r²SCAN+rVV10 run on Cs2Li2NpSe4 in C2/m finished: mean atoms-in-molecules (AIM) basin volume for Cs = 37.6 Å^3, mean atoms-in-molecules (AIM) basin volume for Li = 3.7 Å^3, mean atoms-in-molecules (AIM) basin volume for Np = 20.6 Å^3, mean atoms-in-molecules (AIM) basin volume for Se = 39.2 Å^3
DFT (r2SCAN) run on MgZr2Pd2 in P4/mbm finished: mean atoms-in-molecules (AIM) basin volume for Mg = 8.2 Å^3, mean atoms-in-molecules (AIM) basin volume for Zr = 16.2 Å^3, mean atoms-in-molecules (AIM) basin volume for Pd = 28.0 Å^3
r²SCAN+rVV10 run on NaPuTeSe in R3m finished: mean atoms-in-molecules (AIM) basin volume for Na = 9.9 Å^3, mean atoms-in-molecules (AIM) basin volume for Pu = 22.4 Å^3, mean atoms-in-molecules (AIM) basin volume for Te = 46.1 Å^3, mean atoms-in-molecules (AIM) basin volume for Se = 38.6 Å^3
DFT (r2SCAN) run on Ti2CuAl in P4/mmm finished: mean atoms-in-molecules (AIM) basin volume for Ti = 12.1 Å^3, mean atoms-in-molecules (AIM) basin volume for Cu = 19.4 Å^3, mean atoms-in-molecules (AIM) basin volume for Al = 16.9 Å^3
DFT (r2SCAN) run on ZnTiNb2O8 in P2 finished: mean atoms-in-molecules (AIM) basin volume for Zn = 8.9 Å^3, mean atoms-in-molecules (AIM) basin volume for Ti = 6.9 Å^3, mean atoms-in-molecules (AIM) basin volume for Nb = 9.1 Å^3, mean atoms-in-molecules (AIM) basin volume for O = 12.3 Å^3
DFT (r2SCAN) run on TaVFe2 in P4/mmm finished: mean atoms-in-molecules (AIM) basin volume for Ta = 15.0 Å^3, mean atoms-in-molecules (AIM) basin volume for V = 10.6 Å^3, mean atoms-in-molecules (AIM) basin volume for Fe = 14.2 Å^3
DFT (r2SCAN) run on Mg4Ag3Bi in R-3m finished: mean atoms-in-molecules (AIM) basin volume for Mg = 6.8 Å^3, mean atoms-in-molecules (AIM) basin volume for Ag = 30.3 Å^3, mean atoms-in-molecules (AIM) basin volume for Bi = 46.5 Å^3
DFT (r2SCAN) run on Ca2AuAl7 in P4mm finished: mean atoms-in-molecules (AIM) basin volume for Ca = 14.6 Å^3, mean atoms-in-molecules (AIM) basin volume for Au = 37.5 Å^3, mean atoms-in-molecules (AIM) basin volume for Al = 19.7 Å^3
DFT (r2SCAN) run on Fr2Tl3Sb in C2/c finished: mean atoms-in-molecules (AIM) basin volume for Fr = 49.8 Å^3, mean atoms-in-molecules (AIM) basin volume for Tl = 41.7 Å^3, mean atoms-in-molecules (AIM) basin volume for Sb = 47.9 Å^3
DFT (r2SCAN) run on Ti3Al5 in Cmmm finished: mean atoms-in-molecules (AIM) basin volume for Ti = 12.7 Å^3, mean atoms-in-molecules (AIM) basin volume for Al = 17.8 Å^3
DFT (r2SCAN) run on Ni9Zn2Al in P4/mmm finished: mean atoms-in-molecules (AIM) basin volume for Ni = 11.8 Å^3, mean atoms-in-molecules (AIM) basin volume for Zn = 10.4 Å^3, mean atoms-in-molecules (AIM) basin volume for Al = 4.9 Å^3
DFT (r2SCAN) run on LaCu4 in I4/mmm finished: mean atoms-in-molecules (AIM) basin volume for La = 21.6 Å^3, mean atoms-in-molecules (AIM) basin volume for Cu = 15.9 Å^3
DFT (r2SCAN) run on Sc2ZrCu4Ge4 in Immm finished: mean atoms-in-molecules (AIM) basin volume for Sc = 11.1 Å^3, mean atoms-in-molecules (AIM) basin volume for Zr = 15.4 Å^3, mean atoms-in-molecules (AIM) basin volume for Cu = 13.7 Å^3, mean atoms-in-molecules (AIM) basin volume for Ge = 20.0 Å^3
DFT (r2SCAN) run on LiDyP4O12 in C2/c finished: mean atoms-in-molecules (AIM) basin volume for Li = 3.1 Å^3, mean atoms-in-molecules (AIM) basin volume for Dy = 13.2 Å^3, mean atoms-in-molecules (AIM) basin volume for P = 2.8 Å^3, mean atoms-in-molecules (AIM) basin volume for O = 15.9 Å^3
DFT (r2SCAN) run on LaCuO3 in Pbcm finished: mean atoms-in-molecules (AIM) basin volume for La = 17.8 Å^3, mean atoms-in-molecules (AIM) basin volume for Cu = 11.6 Å^3, mean atoms-in-molecules (AIM) basin volume for O = 13.4 Å^3
DFT (r2SCAN) run on ScTiNiCu in F-43m finished: mean atoms-in-molecules (AIM) basin volume for Sc = 10.4 Å^3, mean atoms-in-molecules (AIM) basin volume for Ti = 11.5 Å^3, mean atoms-in-molecules (AIM) basin volume for Ni = 19.7 Å^3, mean atoms-in-molecules (AIM) basin volume for Cu = 18.4 Å^3
DFT (r2SCAN) run on Zr2Rh5As in Pbam finished: mean atoms-in-molecules (AIM) basin volume for Zr = 11.8 Å^3, mean atoms-in-molecules (AIM) basin volume for Rh = 16.7 Å^3, mean atoms-in-molecules (AIM) basin volume for As = 15.3 Å^3
r²SCAN+U run on RbFe(SO4)2 in C2/m finished: mean atoms-in-molecules (AIM) basin volume for Rb = 26.4 Å^3, mean atoms-in-molecules (AIM) basin volume for Fe = 7.5 Å^3, mean atoms-in-molecules (AIM) basin volume for S = 3.5 Å^3, mean atoms-in-molecules (AIM) basin volume for O = 15.7 Å^3
DFT (r2SCAN) run on Li2In(HPO4)(PO4) in P21 finished: mean atoms-in-molecules (AIM) basin volume for Li = 3.0 Å^3, mean atoms-in-molecules (AIM) basin volume for In = 11.3 Å^3, mean atoms-in-molecules (AIM) basin volume for H = 1.2 Å^3, mean atoms-in-molecules (AIM) basin volume for P = 2.8 Å^3, mean atoms-in-molecules (AIM) basin volume for O = 15.8 Å^3
DFT (r2SCAN) run on Hf4RhCu in P4/mmm finished: mean atoms-in-molecules (AIM) basin volume for Hf = 17.4 Å^3, mean atoms-in-molecules (AIM) basin volume for Rh = 21.9 Å^3, mean atoms-in-molecules (AIM) basin volume for Cu = 18.9 Å^3
DFT (r2SCAN) run on NiGa2Al6 in Immm finished: mean atoms-in-molecules (AIM) basin volume for Ni = 31.7 Å^3, mean atoms-in-molecules (AIM) basin volume for Ga = 30.6 Å^3, mean atoms-in-molecules (AIM) basin volume for Al = 10.2 Å^3
DFT (r2SCAN) run on Cu3Zn2Ga8 in P2/m finished: mean atoms-in-molecules (AIM) basin volume for Cu = 13.3 Å^3, mean atoms-in-molecules (AIM) basin volume for Zn = 15.7 Å^3, mean atoms-in-molecules (AIM) basin volume for Ga = 17.1 Å^3
DFT (r2SCAN) run on Fe3PtP8 in P2/m finished: mean atoms-in-molecules (AIM) basin volume for Fe = 9.7 Å^3, mean atoms-in-molecules (AIM) basin volume for Pt = 16.1 Å^3, mean atoms-in-molecules (AIM) basin volume for P = 14.7 Å^3
DFT (r2SCAN) run on YIrCu in Imma finished: mean atoms-in-molecules (AIM) basin volume for Y = 14.4 Å^3, mean atoms-in-molecules (AIM) basin volume for Ir = 22.6 Å^3, mean atoms-in-molecules (AIM) basin volume for Cu = 13.9 Å^3